Q: What does DFT-r2SCAN give for TaCoAu₂ (#99)?
A: The states at the Fermi level per eV per atom of its element (Ta 5d) is 1.09, the states at the Fermi level per eV per atom of its element (Co 3d) is 0.52 and the states at the Fermi level per eV per atom of its element (Au 5d) is 0.12.

Task: estimate the DFT-r2SCAN result for Ti₂Mn₃Sb₂ (#160).
Answer: states at the Fermi level per eV per atom of its element (Ti 3d) 0.54, states at the Fermi level per eV per atom of its element (Mn 3d) 0.68, states at the Fermi level per eV per atom of its element (Sb 5s) 0.011 and states at the Fermi level per eV per atom of its element (Sb 5p) 0.13

Q: What does DFT-r2SCAN give for Mg₆AgAu (#187)?
A: The states at the Fermi level per eV per atom of its element (Ag 4d) is 0.023 and the states at the Fermi level per eV per atom of its element (Au 5d) is 0.037.

Task: estimate the DFT-r2SCAN result for Sr₃Zn₃Ga₈ (#12).
Answer: states at the Fermi level per eV per atom of its element (Sr 4d) 0.36, states at the Fermi level per eV per atom of its element (Zn 3d) 0.013, states at the Fermi level per eV per atom of its element (Ga 4s) 0.072 and states at the Fermi level per eV per atom of its element (Ga 4p) 0.33